Task: estimate the DFT-PBEsol result for the rutile phase of TiO2 ((110) film strained 50% of the way to the lattice of RhO2, space group Cmm2, the ideal rutile cell's axes a ≤ b, single domain at 0 K and fixed strain) (remark: the same calculation in r2SCAN+rVV10 missed its lab check; functionals disagree on how polar it is; the cell is polar, so this may be a frozen ferroelectric's response; undoped rutile TiO2 comes out much too soft).
Answer: permittivity between fields of ±1 MV/cm (normal to the film) 331, polarization induced by 1 MV/cm (normal to the film) 29.21 μC/cm² and energy density stored at 1 MV/cm (normal to the film) 13.44 J/cm³

Task: estimate the RPBE//r²SCAN+rVV10 result for the reaction (O)2GaMe* + H2O → (O)2Ga(OH)* + CH4 (co-reactant's ligand exchange; following O-H* + GaMe3 → O-GaMe2* + CH4 and then O-H* + O-GaMe2* → (O)2GaMe* + CH4; the grafted Ga is bonded to two O and two OH of the surface) on hydroxylated β-Ga2O3(010) with a terminal-OH coverage of 5.8 per nm² and a bridging-OH coverage of 5.8 per nm² (1.37 nm² cell) (remark: not checked against measurements).
Answer: adsorption energy before reaction (negative if bound) -0.38 eV, reaction energy (from the separated reactants to the separated products) -0.29 eV, reaction energy (from the separated reactants to the separated products, at the best site found) -0.80 eV, reaction energy (from the separated reactants to the adsorbed products, before desorption) -0.11 eV and desorption energy of the gaseous product -0.18 eV

Task: estimate the B2GP-PLYP-D3(BJ)//ωB97X-D3(BJ) result for gaseous Al(NMe2)3 (name: tris(dimethylamido)aluminium).
Answer: vertical ionization energy 7.91 eV

Q: What does rev-vdW-DF2 give for BH3(ads) → BH2(ads) + H(ads) on Mo(110) at a Br precoverage of 6.2 nm⁻² (1.12 nm² cell)?
A: The B-H distance in the transition state (breaking bond) is 1.82 Å, the magnitude of the transition state's imaginary frequency (rigid slab) is 626 cm-1, the net Bader charge on the adsorbate in the transition state is -0.86 e and the zero-point correction to the forward barrier is -0.11 eV.

Task: estimate the rev-vdW-DF2 result for W((CH3)3CN)(N(CH3)2) adsorbed on W(110).
Answer: shortest bond from adsorbate W to surface W 2.55 Å, shortest bond from adsorbate N to surface W 2.00 Å, longest C-C bond length within the adsorbate 1.54 Å, longest W-N bond length within the adsorbate 2.15 Å and longest C-N bond length within the adsorbate 1.48 Å

Q: What does transition-state theory on r²SCAN+rVV10 give for HfCl4 adsorbed on a full inhibitor layer of (dimethylamino)trimethylsilane (bound by SiMe3(NMe2) → SiC5H14N* + ½ H2; 0.9 per nm²) on NiSi(010) without adsorbates, in the Pnma convention that takes b as the shortest axis (1.13 nm² cell, gas at 10 Pa) (remark: not checked against measurements; the slab has a lower form; with estimated vibrations)?
A: The log10 of the equilibrium fractional coverage by the intact molecule, ignoring reactions (250 °C) is 0.0.

Q: What does DFT-r2SCAN give for an In atom (bonded to 5 O; 3.22 Å from the defect) at interstitial H (charge -1; as H on metal; nearest metals Zn at 1.6 Å, In at 1.8 Å, In at 3.2 Å, In at 3.4 Å and Ga at 3.5 Å) in amorphous indium gallium zinc oxide with an atomic ratio of In:Ga:Zn = 2:1:1 (remark: such values missed their lab check, which had only other elements; a learned potential made the glass; usually not the lowest form at this charge; includes a lasting rearrangement of the glass)?
A: The quadrupole coupling C_Q of ¹¹⁵In is -216 MHz and the field-gradient asymmetry η is 0.80.

Q: What does r²SCAN-D4//ωB97X-D3(BJ) give for the MoF3(NH2) + F⁻ channel of DEA to gaseous MoF4(NH2) (remark: not checked against measurements)?
A: The thermochemical threshold energy at 0 K is 1.62 eV.

Q: What does scalar-relativistic Hartree-Fock give for the N–Ru pair (neutral atoms, isolated) (lowest electronic state found, head-on collision, by centre-of-mass energy) (remark: not checked against measurements)?
A: The distance of closest approach (at 3 eV) is 1.353 Å, the distance of closest approach (at 10 eV) is 1.174 Å, the distance of closest approach (at 30 eV) is 1.006 Å, the distance of closest approach (at 100 eV) is 0.810 Å, the distance of closest approach (at 300 eV) is 0.629 Å and the distance of closest approach (at 1000 eV) is 0.4242 Å.

Task: estimate the DFT-r2SCAN result for wurtzite ZnO with 4.17% Li and 4.17% Sc on the cation sublattice (stress-free, one quasi-random Zn44Li2Sc2O48 cell) (remark: not checked against measurements).
Answer: static permittivity perpendicular to c (at fixed strain) 8.69 and static permittivity along c (at fixed strain) 9.78

Q: What does r²SCAN ΔSCF on r²SCAN+rVV10 geometries give for a C atom (bonded to 3 H and Al; one of 2 alike) of intact adsorbed AlHMe2 on α-cristobalite SiO2(101) with 4.9 Q³ silanols/nm² (coverage 0.61 per nm²) (remark: its lab check passed, but had no case like this)?
A: The core-level C 1s binding energy (from the vacuum level of the adsorbate-free surface, calibrated to one measured line) is 288.63 eV.

Task: estimate the TASK result for CrB-type BTa (remark: not checked against measurements).
Answer: ballistic conductance per area (across the (001) plane) 0.554 ×10¹⁵ S/m², ballistic conductance per area (across the (100) plane) 0.439 ×10¹⁵ S/m², ballistic conductance per area (across the (010) plane) 0.548 ×10¹⁵ S/m², ballistic conductance per area (across the (110) plane) 0.456 ×10¹⁵ S/m², ballistic conductance per area (across the (101) plane) 0.483 ×10¹⁵ S/m² and ballistic conductance per area (across the (011) plane) 0.556 ×10¹⁵ S/m²